Crystal, System, Method, dNN(Ni–O) at q = -2 [Å], Magnitude of the Ni displacement from its lattice site for defect charge -2 [Å]
rhombohedral BaTiO3, nickel dopant on a barium site, DD-RSH-CAM, 2.07, 1.33